DFT results

With PBEsol, we obtain for P substituting for As (next to 2 Hf and 4 La) in La4HfAs5 (I4) (1 in 15) a substitution energy of -0.12 eV.
Calculations on Sr on the Ba site in BaAg2BiAs (#129) (substituted fraction x = 1/8) with rev-vdW-DF2 yield a substitution energy of 0.41 eV.
Calculations on Sn on the Si site in ScCu2Si (#63) (substituted fraction x = 1/8) with HSE06 (remark: doubtful: it includes the strain energy of another functional's geometry) yield a substitution energy of 0.69 eV.
Calculations on Bi on the Ba site (8-fold site) in Ba2TiO4 (#14) (substituted fraction x = 1/8) with SOGGA (remark: doubtful: it includes the strain energy of another functional's geometry) yield a substitution energy of 5.57 eV.
Calculations on Se on the As site in orthorhombic Cu3AsS4 (substituted fraction x = 1/4) with LDA (remark: doubtful: it includes the strain energy of another functional's geometry) yield a substitution energy of 1.21 eV.
Calculations on Cu on the Fe site in FeNiSnO4 (#74) (substituted fraction x = 1/4) with r²SCAN+rVV10 yield a substitution energy of 0.75 eV.
Calculations on In on the Sn site (site 6 of 7) in ordered Sn0.4375Si0.5625 (#25) (substituted fraction x = 1/14) with PET-MAD-S 1.6 (machine-learned potential) yield a substitution energy of 0.02 eV.
Calculations on Sb on the Te site (next to 4 Zn) in HgZn2S2Te (#156) (substituted fraction x = 1/8) with mBEEF (remark: doubtful: it includes the strain energy of another functional's geometry) yield a substitution energy of 1.40 eV.
With r²SCAN, we obtain for In on the Ag site (site 2 of 3) in Pd3Ag5 (#65) (substituted fraction x = 1/20) a substitution energy of -1.25 eV.
With WC, we obtain for Bi on the P site in zinc-blende GaP (substituted fraction x = 1/16) (remark: doubtful: it includes the strain energy of another functional's geometry) a substitution energy of 1.46 eV.
With SevenNet-l3i5 (machine-learned potential), we obtain for Cr substituting for Ge in chalcopyrite ZnGeAs2 (I-42d) (1 in 8) a substitution energy of 0.57 eV.
Calculations on Cd substituting for Bi in LaCu2BiO2Se2 (P4mm) (1 in 4) with MACE-MPA-0 (machine-learned potential) yield a substitution energy of 0.23 eV.
With PET-MAD-S 1.6 (machine-learned potential), we obtain for P substituting for Se (site 1 of 2) in Pd5Se4 (P21/c) (1 in 16) a substitution energy of 0.18 eV.
Calculations on Y on the Hf site (3-fold site) in Hf4BiAsP2 (#187) (substituted fraction x = 1/16) with PET-OMat-S (machine-learned potential) yield a substitution energy of -0.66 eV.
Calculations on Pt on the Ir site in V2Ru3Ir3 (#187) (substituted fraction x = 1/9) with r²SCAN yield a substitution energy of -0.04 eV.
Calculations on Bi on the Cd site (next to 3 S and 1 Se) in ordered Mg0.25Cd0.75S0.75Se0.25 (#1) (substituted fraction x = 1/12) with AM05 (remark: doubtful: it includes the strain energy of another functional's geometry) yield a substitution energy of 2.10 eV.